Computed values

A15 Fe in Pm-3n, (001) surface, 11.6 Å film; PBEsol; magnetic moment per atom 2.23 μB/atom
monoclinic Ti4W in P21/m; PET-MAD-S 1.6 (machine-learned potential); shear modulus (VRH average) 41.29 GPa; Hill-averaged Young's modulus 110.8 GPa; Poisson's ratio νH in the Hill approximation 0.342; aggregate compressional wave velocity VP 4.827 km/s; transverse elastic wave velocity in the polycrystal 2.367 km/s; Debye temperature derived from elastic moduli 308.3 K
cubic VMnRuCo in F-43m, (110) surface plane, 4.1 Å film; PBEsol+SOC (remark: doubtful); magnetic moment per atom 0.92 μB/atom
orthorhombic HfWSi in Pnma, gold-on-hafnium substitution, 1 in 8; r²SCAN+SOC (remark: doubtful: it includes the strain energy of another functional's geometry); ΔE_sub 3.21 eV
tetragonal NbF4 in I4/mmm; r²SCAN+D3(BJ); cell length a 4.074 Å; lattice constant c 7.912 Å; mass density 4.271 g/cc; average nearest-neighbor distance 1.939 Å; avg. interlayer spacing 3.956 Å; vs experiment: a = 4.083 Å (SnF4 type), density 4.01 g/cm³ (tetragonal, 298 K)
rhombohedral Al5PAsSb3 in R3m, (11-20) surface plane, 6.3 Å film; HSE06; calculated minimum direct band gap 0.683 eV
HfTaNb in P3m1, Zr substituting for Nb, 1 in 9; r2SCAN; cell length a 4.759 Å; lattice constant c 2.978 Å; mean distance between the dopant and its 14 nearest neighbours 3.192 Å; lattice volume change on a per-atom basis 1.104 %
orthorhombic PtAuAg2 in Pmm2, neutral silver vacancy (next to 6 Ag, 2 Au and 4 Pt), 32-atom cell, from the pure elements; vdW-DF3-opt2 (remark: doubtful: it includes the strain energy of another functional's geometry); E_form 1.22 eV
CaO, scandium-on-calcium substitution, 12.5% Sc; LDA (remark: doubtful); net magnetic moment of the simulation cell (spin only) 0.000 μB; highest spin moment of any atom 0.000 μB
tetragonal Zr2N2O in I4/mmm, neutral nitrogen self-interstitial, 25-atom cell; r²SCAN+D3(BJ)-ATM; net magnetic moment of the simulation cell (spin only) 1 μB; highest spin moment of any atom 0.358 μB
L12 AuCu3 in Pm-3m, In substituting for Au, 1 in 8; r2SCAN; electronic density of states near the Fermi level (within about 0.4 eV) 0.297 states/eV per atom
orthorhombic Li2RuSnO6 in Pnn2, (100) surface plane, 4.9 Å film; vdW-DF; EA 5.35 eV
rhombohedral Zr2Nb3Fe in R-3m, manganese-on-niobium substitution, 1 in 12; PBEsol; cell length a 5.452 Å; lattice constant c 12.43 Å; mean distance between the dopant and its 12 nearest neighbours 2.839 Å; lattice volume change on a per-atom basis -1.942 %
TaRu5Si4, (101) film, about 9 Å thick (on the ordered crystal's own axes), with Ir for the outermost Ru; r²SCAN-L; electronic density of states near the Fermi level (within about 0.2 eV) 0.372 states/eV per atom
orthorhombic BaNb4O6 in Cmmm, antimony-on-niobium substitution (5-fold site), 1 in 12; PBEsol+DMFT; largest lasting magnetic moment of any d shell in the paramagnetic regime 0.149 μB; instantaneous d-shell moment (maximum over sites) 1.564 μB
orthorhombic Ti3MoC3 in Cmcm, (001) surface plane, 6.4 Å film; HSE12s; calculated energy gap 0.00 eV